Relaxed structures from a DFT study of the reaction Si2H6(g) → SiH3* + SiH3* (dissociative adsorption) at the two atoms of one dimer (bare Ge and bare Ge) on otherwise H-covered Ge0.875Sn0.125(001)-2×1, strained to the lattice of Ge (−1.9%)

They can include metastable forms and reference structures, such as a clean host or a free molecule. Learned potentials proposed many of the starting structures, and made any amorphous part.

A slab (Ge99H52Si2Sn13), relaxed in r2SCAN+rVV10 with the first 64 atoms held:
166
Lattice="16.001 0 0 0 16.001 0 0 0 27.5" pbc="T T F"
H 14.001 0.708 6
H 14.001 3.292 6
H 14.001 4.708 6
H 14.001 7.292 6
H 2 0.843 6.119
H 6 0.843 6.119
H 10.001 0.843 6.119
H 2 3.157 6.119
H 6 3.157 6.119
H 10.001 3.157 6.119
H 2 4.844 6.119
H 6 4.844 6.119
H 10.001 4.844 6.119
H 2 7.157 6.119
H 6 7.157 6.119
H 10.001 7.157 6.119
H 2 8.844 6.119
H 6 8.844 6.119
H 10.001 8.844 6.119
H 14.001 8.844 6.119
H 2 11.157 6.119
H 6 11.157 6.119
H 10.001 11.157 6.119
H 14.001 11.157 6.119
H 2 12.844 6.119
H 6 12.844 6.119
H 10.001 12.844 6.119
H 14.001 12.844 6.119
H 2 15.158 6.119
H 6 15.158 6.119
H 10.001 15.158 6.119
H 14.001 15.158 6.119
Ge 2 2 7.136
Ge 6 2 7.136
Ge 10.001 2 7.136
Sn 14.001 2 7.136
Ge 2 6 7.136
Ge 6 6 7.136
Ge 10.001 6 7.136
Sn 14.001 6 7.136
Ge 2 10.001 7.136
Ge 6 10.001 7.136
Ge 10.001 10.001 7.136
Ge 14.001 10.001 7.136
Ge 2 14.001 7.136
Ge 6 14.001 7.136
Ge 10.001 14.001 7.136
Ge 14.001 14.001 7.136
Ge 0 2 8.596
Sn 4 2 8.596
Ge 8.001 2 8.596
Ge 12.001 2 8.596
Sn 0 6 8.596
Ge 4 6 8.596
Ge 8.001 6 8.596
Ge 12.001 6 8.596
Ge 0 10.001 8.596
Ge 4 10.001 8.596
Ge 8.001 10.001 8.596
Ge 12.001 10.001 8.596
Ge 0 14.001 8.596
Ge 4 14.001 8.596
Ge 8.001 14.001 8.596
Ge 12.001 14.001 8.596
Ge 8.001 0.003 10.033
Ge 12.022 0.001 10.032
Ge 7.88 4.011 9.993
Ge 12.09 3.994 9.99
Ge 4.001 7.997 10.012
Ge 11.963 8.007 9.978
Ge 4.026 12.003 10.001
Ge 7.992 12.008 9.996
Ge 12.039 11.996 10.028
Ge 15.986 11.999 10.018
Ge 15.938 15.998 10.019
Ge -0.001 3.898 10.116
Ge 3.997 4.099 10.115
Ge 0.091 8.106 10.071
Sn 7.955 7.989 10.198
Sn 4.037 15.903 10.279
Ge 2.007 12.004 11.388
Ge 10.009 12.004 11.371
Ge 10.014 15.98 11.391
Ge 14 3.855 11.525
Ge 1.987 3.999 11.469
Sn 10.001 4.024 11.48
Ge 2.049 8.028 11.452
Ge 14.017 12.033 11.535
Ge 6.021 12.074 11.48
Ge 1.822 15.981 11.539
Ge 13.985 15.99 11.539
Ge 5.97 4.029 11.575
Ge 5.826 7.928 11.649
Ge 10.134 8.038 11.552
Sn 14 8.103 11.564
Ge 6.171 15.987 11.712
Ge 1.957 6.012 12.826
Ge 2.021 10.033 12.823
Ge 10.066 10.067 12.839
Ge 1.944 13.956 12.843
Ge 10.008 13.983 12.75
Ge 10.003 1.882 12.885
Ge 1.934 2.007 12.851
Ge 5.934 2.035 13.038
Ge 10.037 6.122 13.013
Ge 14.004 14.004 12.99
Ge 13.966 1.941 13.06
Ge 5.916 5.97 13.116
Ge 14.03 10.151 13.142
Ge 6.062 13.961 13.091
Sn 14.003 5.887 13.176
Sn 6.036 10.047 13.163
Ge 3.858 2.041 14.338
Ge 3.895 13.919 14.338
Ge 11.908 13.983 14.285
Ge 11.884 1.944 14.414
Ge 0.058 2.025 14.401
Ge 3.825 6.002 14.38
Ge 0.142 10.029 14.393
Ge 11.945 10.074 14.427
Ge 8.177 13.923 14.368
Ge 0.052 13.969 14.382
Ge 0.202 5.982 14.518
Ge 8.289 9.946 14.526
Ge 3.803 10.03 14.496
Sn 8.029 1.961 14.601
Ge 11.881 5.934 14.66
Sn 8.04 6.213 14.705
Ge 10.957 8.045 15.448
Ge 3.269 4.001 15.646
Ge 0.789 3.961 15.732
Ge 0.766 8.033 15.691
Ge 3.24 7.992 15.682
Ge 0.697 12.016 15.7
Ge 3.182 12.024 15.711
Ge 8.832 12.003 15.677
Ge 11.305 12.064 15.67
Ge 11.315 15.913 15.656
Ge 0.581 15.99 15.659
Ge 11.245 3.885 15.799
Ge 8.825 15.791 15.786
Sn 3.249 15.979 15.805
Ge 8.784 4.028 15.964
Ge 8.636 8.258 16.332
H 13.999 9.649 16.657
H 14.102 6.18 16.854
H 15.92 15.978 17.048
H 3.877 3.967 17.059
H 3.796 7.957 17.115
H 0.233 8.074 17.138
H 0.13 11.982 17.13
H 3.742 12.098 17.142
H 8.29 12.063 17.115
H 11.927 12.141 17.073
H 11.924 15.833 17.067
H 11.914 3.81 17.182
H 0.265 3.959 17.177
H 8.369 15.588 17.241
H 8.373 3.953 17.443
H 3.859 15.984 17.414
Si 13.54 9.147 17.978
Si 13.565 6.797 18.095
H 12.154 9.644 18.199
H 12.185 6.288 18.309
H 14.42 9.716 19.031
H 14.41 6.364 19.239

A slab (Ge99H52Si2Sn13), relaxed in r2SCAN+rVV10 with the first 64 atoms held:
166
Lattice="16.001 0 0 0 16.001 0 0 0 27.5" pbc="T T F"
H 14.001 0.708 6
H 14.001 3.292 6
H 14.001 4.708 6
H 14.001 7.292 6
H 2 0.843 6.119
H 6 0.843 6.119
H 10.001 0.843 6.119
H 2 3.157 6.119
H 6 3.157 6.119
H 10.001 3.157 6.119
H 2 4.844 6.119
H 6 4.844 6.119
H 10.001 4.844 6.119
H 2 7.157 6.119
H 6 7.157 6.119
H 10.001 7.157 6.119
H 2 8.844 6.119
H 6 8.844 6.119
H 10.001 8.844 6.119
H 14.001 8.844 6.119
H 2 11.157 6.119
H 6 11.157 6.119
H 10.001 11.157 6.119
H 14.001 11.157 6.119
H 2 12.844 6.119
H 6 12.844 6.119
H 10.001 12.844 6.119
H 14.001 12.844 6.119
H 2 15.158 6.119
H 6 15.158 6.119
H 10.001 15.158 6.119
H 14.001 15.158 6.119
Ge 2 2 7.136
Ge 6 2 7.136
Ge 10.001 2 7.136
Sn 14.001 2 7.136
Ge 2 6 7.136
Ge 6 6 7.136
Ge 10.001 6 7.136
Sn 14.001 6 7.136
Ge 2 10.001 7.136
Ge 6 10.001 7.136
Ge 10.001 10.001 7.136
Ge 14.001 10.001 7.136
Ge 2 14.001 7.136
Ge 6 14.001 7.136
Ge 10.001 14.001 7.136
Ge 14.001 14.001 7.136
Ge 0 2 8.596
Sn 4 2 8.596
Ge 8.001 2 8.596
Ge 12.001 2 8.596
Sn 0 6 8.596
Ge 4 6 8.596
Ge 8.001 6 8.596
Ge 12.001 6 8.596
Ge 0 10.001 8.596
Ge 4 10.001 8.596
Ge 8.001 10.001 8.596
Ge 12.001 10.001 8.596
Ge 0 14.001 8.596
Ge 4 14.001 8.596
Ge 8.001 14.001 8.596
Ge 12.001 14.001 8.596
Ge 8.004 0.002 10.034
Ge 12.023 0 10.032
Ge 7.873 4.007 9.989
Ge 12.082 3.994 9.991
Ge 4.003 7.996 10.012
Ge 11.96 8.006 9.979
Ge 4.03 12.004 10.001
Ge 7.995 12.007 9.998
Ge 12.038 11.995 10.028
Ge 15.99 12 10.016
Ge 15.939 15.998 10.019
Ge 15.998 3.898 10.115
Ge 3.996 4.1 10.116
Ge 0.092 8.106 10.071
Sn 7.96 7.99 10.199
Sn 4.04 15.903 10.278
Ge 2.012 12.006 11.386
Ge 10.011 11.994 11.379
Ge 10.018 15.974 11.393
Ge 13.997 3.856 11.521
Ge 1.986 4.002 11.469
Sn 9.986 4.019 11.474
Ge 2.052 8.028 11.451
Ge 14.02 12.042 11.527
Ge 6.025 12.071 11.483
Ge 1.825 15.982 11.537
Ge 13.985 15.992 11.539
Ge 5.969 4.034 11.578
Ge 10.135 8.03 11.558
Sn 14.001 8.101 11.561
Ge 5.83 7.928 11.65
Ge 6.174 15.987 11.712
Ge 1.936 2.009 12.849
Ge 1.959 6.015 12.828
Ge 2.03 10.034 12.82
Ge 1.948 13.958 12.84
Ge 10.013 13.977 12.754
Ge 10.006 1.879 12.882
Ge 10.072 10.057 12.85
Ge 5.936 2.036 13.034
Ge 10.027 6.103 13.004
Ge 14.007 14.006 12.99
Ge 13.967 1.944 13.058
Ge 5.926 5.975 13.124
Ge 14.043 10.159 13.124
Ge 6.067 13.96 13.091
Sn 14.003 5.884 13.171
Sn 6.05 10.044 13.167
Ge 3.86 2.043 14.335
Ge 3.899 13.92 14.336
Ge 11.914 13.991 14.291
Ge 0.059 2.026 14.397
Ge 11.887 1.954 14.415
Ge 3.826 6.008 14.384
Ge 0.146 10.034 14.382
Ge 11.965 10.1 14.409
Ge 8.182 13.92 14.372
Ge 0.056 13.972 14.378
Ge 0.199 5.986 14.515
Ge 8.299 9.928 14.54
Ge 3.81 10.028 14.497
Sn 8.032 1.961 14.594
Ge 11.861 5.945 14.62
Sn 8.05 6.238 14.716
Ge 11.043 8.078 15.506
Ge 3.271 4.003 15.644
Ge 0.791 3.964 15.726
Ge 0.746 8.04 15.691
Ge 3.226 7.996 15.687
Ge 0.701 12.018 15.692
Ge 3.186 12.025 15.707
Ge 8.838 11.997 15.676
Ge 11.313 12.069 15.676
Ge 11.316 15.923 15.656
Ge 0.584 15.992 15.656
Ge 11.245 3.904 15.791
Ge 8.825 15.794 15.783
Sn 3.252 15.981 15.801
Ge 8.779 4.031 15.954
Ge 8.663 8.268 16.37
H 15.922 15.978 17.045
H 3.874 3.966 17.058
H 3.779 7.96 17.121
H 0.188 8.091 17.125
H 12.214 8.383 17.145
H 0.133 11.981 17.122
H 3.741 12.102 17.14
H 8.303 12.063 17.117
H 11.93 12.129 17.084
H 11.925 15.842 17.069
H 11.916 3.834 17.179
H 0.269 3.96 17.174
H 8.371 15.593 17.239
H 8.365 3.928 17.431
H 13.726 6.523 17.354
H 3.865 15.985 17.409
Si 12.825 7.397 18.142
H 10.104 5.768 18.224
H 13.618 8.247 19.066
Si 11.076 6.28 19.219
H 11.639 5.153 20.003
H 10.401 7.234 20.133

A slab (Ge99H52Si2Sn13), relaxed in r2SCAN+rVV10 with the first 64 atoms held:
166
Lattice="16.001 0 0 0 16.001 0 0 0 27.5" pbc="T T F"
H 14.001 0.708 6
H 14.001 3.292 6
H 14.001 4.708 6
H 14.001 7.292 6
H 2 0.843 6.119
H 6 0.843 6.119
H 10.001 0.843 6.119
H 2 3.157 6.119
H 6 3.157 6.119
H 10.001 3.157 6.119
H 2 4.844 6.119
H 6 4.844 6.119
H 10.001 4.844 6.119
H 2 7.157 6.119
H 6 7.157 6.119
H 10.001 7.157 6.119
H 2 8.844 6.119
H 6 8.844 6.119
H 10.001 8.844 6.119
H 14.001 8.844 6.119
H 2 11.157 6.119
H 6 11.157 6.119
H 10.001 11.157 6.119
H 14.001 11.157 6.119
H 2 12.844 6.119
H 6 12.844 6.119
H 10.001 12.844 6.119
H 14.001 12.844 6.119
H 2 15.158 6.119
H 6 15.158 6.119
H 10.001 15.158 6.119
H 14.001 15.158 6.119
Ge 2 2 7.136
Ge 6 2 7.136
Ge 10.001 2 7.136
Sn 14.001 2 7.136
Ge 2 6 7.136
Ge 6 6 7.136
Ge 10.001 6 7.136
Sn 14.001 6 7.136
Ge 2 10.001 7.136
Ge 6 10.001 7.136
Ge 10.001 10.001 7.136
Ge 14.001 10.001 7.136
Ge 2 14.001 7.136
Ge 6 14.001 7.136
Ge 10.001 14.001 7.136
Ge 14.001 14.001 7.136
Ge 0 2 8.596
Sn 4 2 8.596
Ge 8.001 2 8.596
Ge 12.001 2 8.596
Sn 0 6 8.596
Ge 4 6 8.596
Ge 8.001 6 8.596
Ge 12.001 6 8.596
Ge 0 10.001 8.596
Ge 4 10.001 8.596
Ge 8.001 10.001 8.596
Ge 12.001 10.001 8.596
Ge 0 14.001 8.596
Ge 4 14.001 8.596
Ge 8.001 14.001 8.596
Ge 12.001 14.001 8.596
Ge 8.004 0.003 10.035
Ge 12.022 0.001 10.033
Ge 7.872 4.008 9.988
Ge 12.083 3.993 9.989
Ge 4.004 7.997 10.011
Ge 11.96 8.007 9.979
Ge 4.029 12.004 10
Ge 7.996 12.006 9.999
Ge 12.037 11.995 10.028
Ge 15.989 12 10.016
Ge 15.939 15.998 10.019
Ge 15.999 3.898 10.115
Ge 3.995 4.099 10.114
Ge 0.092 8.107 10.071
Sn 7.962 7.99 10.2
Sn 4.041 15.903 10.278
Ge 2.052 8.028 11.45
Ge 2.011 12.006 11.386
Ge 10.011 11.992 11.381
Ge 10.017 15.977 11.395
Ge 13.997 3.854 11.519
Ge 1.986 4.001 11.468
Sn 9.986 4.016 11.471
Ge 14.019 12.041 11.528
Ge 6.023 12.072 11.482
Ge 1.825 15.982 11.537
Ge 13.985 15.993 11.539
Ge 5.967 4.032 11.575
Ge 5.83 7.93 11.648
Ge 10.137 8.033 11.561
Sn 14 8.105 11.562
Ge 6.174 15.99 11.714
Ge 1.937 2.008 12.848
Ge 1.961 6.014 12.825
Ge 2.028 10.033 12.82
Ge 1.947 13.958 12.841
Ge 10.012 13.979 12.752
Ge 10.004 1.882 12.887
Ge 10.075 10.059 12.859
Ge 5.939 2.038 13.039
Ge 10.038 6.099 12.998
Ge 14.006 14.007 12.99
Ge 13.966 1.944 13.059
Ge 5.92 5.973 13.117
Ge 14.039 10.161 13.131
Ge 6.065 13.962 13.089
Sn 14.007 5.883 13.165
Sn 6.045 10.046 13.166
Ge 3.86 2.043 14.335
Ge 3.899 13.92 14.336
Ge 11.912 13.994 14.289
Ge 0.059 2.027 14.396
Ge 11.886 1.958 14.419
Ge 3.825 6.008 14.384
Ge 0.146 10.033 14.382
Ge 11.965 10.104 14.428
Ge 8.181 13.926 14.368
Ge 0.055 13.972 14.378
Ge 0.201 5.984 14.508
Ge 8.292 9.937 14.54
Ge 3.807 10.028 14.498
Sn 8.032 1.968 14.606
Ge 11.869 5.937 14.616
Sn 8.049 6.228 14.693
Ge 11.049 8.066 15.502
Ge 3.27 4.003 15.644
Ge 0.79 3.965 15.724
Ge 0.74 8.037 15.69
Ge 3.221 7.995 15.687
Ge 0.7 12.018 15.692
Ge 3.185 12.025 15.707
Ge 8.832 12.006 15.677
Ge 11.308 12.08 15.682
Ge 11.316 15.925 15.657
Ge 0.583 15.993 15.655
Ge 11.25 3.908 15.799
Ge 8.825 15.795 15.785
Sn 3.25 15.981 15.802
Ge 8.786 4.043 15.96
Ge 8.659 8.251 16.335
H 15.921 15.98 17.044
H 3.874 3.966 17.058
H 3.777 7.96 17.121
H 0.175 8.081 17.12
H 0.132 11.982 17.122
H 3.741 12.102 17.14
H 8.285 12.083 17.112
H 11.927 12.153 17.09
H 11.924 15.838 17.069
H 11.917 3.843 17.185
H 0.263 3.962 17.17
H 12.095 8.279 17.159
H 8.372 15.586 17.241
H 8.377 3.967 17.441
H 3.86 15.985 17.411
H 10.971 6.505 18.352
H 10.047 10.549 18.487
Si 11.641 7.811 18.552
H 12.933 7.597 19.258
Si 10.309 9.496 19.494
H 9.04 8.925 19.999
H 11.067 10.084 20.63
